MACE-MPA-0 (machine-learned potential) gives the (0001) surface plane of SnO₂ (tin dioxide) (P3₂21) (12.5-Å-thick slab) a surface energy of 0.23 J m⁻².

PET-OMat-S (machine-learned potential) predicts that the fcc titanium(111) surface (9.5-Å-thick slab) has a surface energy of 1.57 J m⁻². As measured, Ti (phase not stated) has a mean surface energy of 1.7 J/m² (high temperature, printed temperature unit doubtful).

vdW-DF-cx gives the ScAl₅N₆(010) surface (C2/m) (4.4-Å-thick slab) (remark: doubtful: it includes the strain energy of another functional's geometry) a surface energy of 4.05 J m⁻².

DFT (PBEsol) gives the hexagonal zinc metatitanate(0001) surface (4.6-Å-thick slab) a surface energy of 0.67 J m⁻².

DFT-LDA predicts that the (111) surface plane of awaruite (Ni₃Fe) (6.0-Å-thick slab) has a surface energy of 2.61 J m⁻².

PET-OMat-S (machine-learned potential) gives the CoNiSbI(112̄0) surface (P3m1) (3.9-Å-thick slab) a surface energy of 0.29 J m⁻².

DFT (PBEsol) predicts that the fcc cobalt(311) surface (10.4-Å-thick slab) has a surface energy of 2.98 J m⁻². Experiment gives Co (Fm-3m) a mean surface energy of 1.95 J/m² (solid at melting point).

DFT (PBE) gives the monoclinic hafnium oxide(010) surface (7.7-Å-thick slab) (remark: doubtful: it includes the strain energy of another functional's geometry) a surface energy of 2.51 J m⁻².

SevenNet-l3i5 (machine-learned potential) gives the (11-20) surface of InAlO3 (R3c) (7.7 Å film) a surface energy of 1.17 J m⁻².

DFT (PBEsol) predicts that the ordered Cd₀.₅Zn₀.₅O(112̄0) surface (P3m1) (10.1-Å-thick slab) has a surface energy of 0.73 J m⁻².

PET-MAD-S 1.6 (machine-learned potential) predicts that the (10-10) surface of δ′-NbN (P63/mmc) (5.1 Å film) has a surface energy of 2.23 J m⁻².

DFT-LDA predicts that the NaAlSSe(112̄0) surface (R3m) (9.0-Å-thick slab) has a surface energy of 0.63 J m⁻².